When C12H8N2NaO8P in P-1 is calculated with r²SCAN+rVV10, the formation energy is -0.47 eV per atom.
We ran r2SCAN meta-GGA on FeIr5 in P2/m and found that its formation energy is -0.07 eV per atom.
When La3Zn3Ge in Imm2 is calculated with r2SCAN meta-GGA, the formation energy is -0.49 eV per atom.
When CsMnRhAs2 in I-4m2 is calculated with r2SCAN meta-GGA, the formation energy is -0.59 eV per atom.
We ran r2SCAN meta-GGA on RhIrPt in I4mm and found that its formation energy is 0.01 eV per atom.
When Mn5Ge3 in C2/c is calculated with r2SCAN meta-GGA, the formation energy is -0.13 eV per atom.
When CoPt12In3 in P4/mmm is calculated with r2SCAN meta-GGA, the formation energy is -0.35 eV per atom.
We ran r²SCAN+rVV10 on Cd2Br3Cl in Pm and found that its formation energy is -1.14 eV per atom.
We ran r2SCAN meta-GGA on ScZrFeRu in F-43m and found that its formation energy is -0.29 eV per atom.
We ran r2SCAN meta-GGA on LaRuIr2Ga4 in R-3m and found that its formation energy is -0.60 eV per atom.
When ZnSnTeO6 in P321 is calculated with r2SCAN meta-GGA, the formation energy is -1.48 eV per atom.
When Cs3YBi2 in Ibam is calculated with r²SCAN+rVV10, the formation energy is -0.73 eV per atom.
When Cs2TlScS4 in Fddd is calculated with r²SCAN+rVV10, the formation energy is -1.32 eV per atom.
When Ca2Rh3ZnAs4 in P-4m2 is calculated with r2SCAN meta-GGA, the formation energy is -0.74 eV per atom.
We ran r2SCAN meta-GGA on Sc3Rh4P4 in Immm and found that its formation energy is -1.28 eV per atom.
We ran r2SCAN meta-GGA on ScFeGa5 in P4/mmm and found that its formation energy is -0.36 eV per atom.
We ran r²SCAN+U on Hg2CdMnO6 in P-1 and found that its formation energy is -0.93 eV per atom.
We ran r²SCAN+rVV10 on LiH2F3 in Pnma and found that its formation energy is -2.23 eV per atom.
We ran r2SCAN meta-GGA on LiBiZnF6 in P-31c and found that its formation energy is -2.71 eV per atom.
We ran r2SCAN meta-GGA on PuNH in F-43m and found that its formation energy is -1.08 eV per atom.
We ran r2SCAN meta-GGA on Ag9ZnIn2 in P4/mmm and found that its formation energy is -0.03 eV per atom.
We ran r2SCAN meta-GGA on RbTlGa2F8 in I-4 and found that its formation energy is -2.76 eV per atom.
When LaNi2Si2 in P4/nmm is calculated with r2SCAN meta-GGA, the formation energy is -0.78 eV per atom.
We ran r2SCAN meta-GGA on CsEuF3 in Pm-3m and found that its formation energy is -3.58 eV per atom.
When Ca4PdAg in C2/c is calculated with r2SCAN meta-GGA, the formation energy is -0.36 eV per atom.
When C13H14O3S2 in P21 is calculated with r²SCAN+rVV10, the formation energy is -0.19 eV per atom.
We ran r2SCAN meta-GGA on SrMgAu10 in Pmmm and found that its formation energy is -0.31 eV per atom.
We ran r2SCAN meta-GGA on CoNiIrGa in F-43m and found that its formation energy is -0.17 eV per atom.
When PtCu15Zn4 in P4/mmm is calculated with r2SCAN meta-GGA, the formation energy is -0.09 eV per atom.
When Mg6Pt2Au in Immm is calculated with r2SCAN meta-GGA, the formation energy is -0.59 eV per atom.
When CaFeTi(PO4)3 in R3c is calculated with r²SCAN+U, the formation energy is -2.74 eV per atom.
When La3Sb2O in Pnma is calculated with r²SCAN+rVV10, the formation energy is -2.06 eV per atom.